compound, space group, case, theory, remark, Ca 2p core-level binding energy shift relative to substitutional Ca on the Al site in charge state -1 [eV]
wurtzite aluminum nitride, No. 186, "complex formed by a C atom occupying a N lattice site and a Ca atom occupying an Al lattice site (CN–CaAl), charge 0, atom: Ca with 4 N at 2.20 to 2.89 Å and 1 C at 2.22 Å, part of the defect", PBEsol ΔSCF on r²SCAN geometries, "such values missed their lab check, which had only other elements", 0.98